Simulation summary

1. ordered Cd0.75Zn0.25S [Pm], neutral Va_Cd (site 6 of 6), 32-atom supercell: TM computed widest gap near the Fermi level 1.414 eV, computed gap between filled and empty levels 0.000 eV
2. Sn2Au2PdSb2 [C2/m]: PET-OMat-S (machine-learned potential) bulk modulus 72 GPa
3. GaAgSc2 [Fm-3m]: TM density of states within about 0.4 eV of the Fermi level 0.782 states/eV per atom
4. Rh7Ge [Pmm2]: TM density of states within about 0.4 eV of the Fermi level 1.300 states/eV per atom
5. Zn2NbMg (110) [P4/mmm], 6.2 Å thick film: DFT (LDA) (remark: doubtful) density of states within about 0.2 eV of the Fermi level 0.712 states/eV per atom
6. V3Mo [Fm-3m], (110) surface, 6.4 Å film: WC work function 4.44 eV
7. Bi3InSe6 [Cm]: rVV10 lattice constant a 7.242 Å, lattice constant b 4.197 Å, lattice constant c 19.26 Å
8. NiPtMo6 [P4/mmm], Re_Mo (next to 8 Mo and 4 Ni), substitution level 1/24: DFT (r2SCAN) density of states within about 0.4 eV of the Fermi level 0.809 states/eV per atom
9. Pb11SnAgCuNi6 [Pm]: DFT (r2SCAN) formation energy 0.10 eV per atom
10. PtRu5 [P-62m]: DFT (r2SCAN) lattice constant a 4.707 Å, lattice constant c 4.303 Å
11. MgCa4Sr [P4/mmm]: r²SCAN+SOC density of states within about 0.2 eV of the Fermi level 1.039 states/eV per atom
12. Cu4IrHf [F-43m]: SG4 density of states within about 0.4 eV of the Fermi level 0.618 states/eV per atom